Computed values

| crystal | space group | functional | result |
|---|---|---|---|
| ScGeNO$_2$ | Imma | BEEF-vdW | lowest optical phonon at the zone centre (negative if imaginary) -247.7 cm⁻¹ |
| PtRbCsH$_2$ | R3m | DFT-PBEsol | bulk modulus 14 GPa |